Calculated properties

gaseous OsCl, name: osmium monochloride | PBE0-D3(BJ)//ωB97X-D3(BJ) (remark: not checked against measurements; includes a large, rough spin-orbit shift) | vertical ionization energy: 8.50 eV | adiabatic ionization energy: 8.49 eV | vertical electron affinity: 1.55 eV | adiabatic electron affinity: 1.73 eV
regular network O atom close to the interface of amorphous Al2O3 on amorphous InGaZn4O7, 3.8 Å into the amorphous InGaZn4O7 from interface 2, total charge +1, reaction: among the atoms of O-H, a step that breaks Zn-O, Zn-O and O-H and forms Zn-O and O-H | HISS (remark: one path at one site in one model; a more direct path may be much lower; not checked against measurements) | forward barrier: 1.16 eV | reverse barrier: 0.79 eV
MoOCl3/Mo(321) | r²SCAN+rVV10//rev-vdW-DF2 (remark: the same calculation in rev-vdW-DF2 missed its lab check on binding energies; some starts fell apart, so it may be short-lived) | harmonic free energy of adsorption at 10 Pa (200 °C): -5.43 eV | harmonic free energy of adsorption at 10 Pa (300 °C): -5.12 eV | harmonic free energy of adsorption at 10 Pa (400 °C): -4.82 eV
the reaction TiCpCl3* + AlH2* → TiCpCl2* + AlH2Cl* on Al-terminated Al3Ti(110) | RPBE//rev-vdW-DF2 (remark: this method puts whole depositions too far uphill) | reaction energy (each species adsorbed separately): -0.77 eV
amorphous In-Ga oxide (In:Ga = 3:1), O atom (bonded to 2 In and 1 Ga; 3.21 Å from the defect) at an O vacancy (charge +2; the missing O was bonded to 2 In and 1 Ga; nearest metals In at 2.1 Å, Ga at 2.4 Å, In at 2.8 Å, In at 3.1 Å and In at 3.5 Å) | LAK on r²SCAN geometries (remark: such values missed their lab check; a learned potential made the glass; includes a lasting rearrangement of the glass) | quadrupole coupling C_Q of ¹⁷O: 5.17 MHz
Li–S pair (neutral atoms, isolated), lowest-energy electronic solution found, head-on encounter, energy as ECM | scalar-relativistic MP2 (remark: not checked against measurements) | distance of closest approach (at 1 eV): 1.442 Å | distance of closest approach (at 3 eV): 1.341 Å | distance of closest approach (at 10 eV): 1.133 Å | distance of closest approach (at 30 eV): 0.849 Å | distance of closest approach (at 100 eV): 0.585 Å | distance of closest approach (at 300 eV): 0.3984 Å
clean Si(001)-(2×1), reaction P (adatom) + Si (top layer) → P (top layer) + Si (adatom) (incorporation of an adatom), surface supercell of 2.36 nm² | rev-vdW-DF2//r²SCAN+rVV10 (remark: not checked against measurements) | incorporation energy (negative if favourable): -0.36 eV
amorphous indium gallium zinc oxide with an atomic ratio of In:Ga:Zn = 3:1:1, hydroxyl's O at interstitial H (charge +1) | HSE06 ΔSCF on r²SCAN geometries (remark: a learned potential made the glass; some sites include a lasting rearrangement of the glass) | scatter (1σ) of the core-level O 1s binding-energy shift (over 16 sites): 0.43 eV